DFT results

uncovered (111) face of copper, O atom (bonded to N, and to Cu of the surface; one of 2 alike) of intact adsorbed NO2, at a coverage of 1.14/nm²
functional: r2SCAN+rVV10
bond length O-N: 1.25 Å
bond length O-Cu (to the surface): 1.99 Å
height above the adsorbate-free surface's top heavy atom: 2.1 Å

beta-Si3N4 in P63/m, interstitial O, charge +1, C1 symmetry
functional: r2SCAN meta-GGA
bond length O-N (at the defect): 1.319 Å
net spin moment: 1 μB

pristine TiN(100), O atom (bonded to N, and to Ti of the surface) of intact adsorbed N2O, at a coverage of 0.86/nm²
functional: r2SCAN+rVV10
remark: at best metastable, as a reacted form is lower
bond length O-N: 1.32 Å
bond length O-Ti (to the surface): 2.14 Å
height above the adsorbate-free surface's top heavy atom: 2.1 Å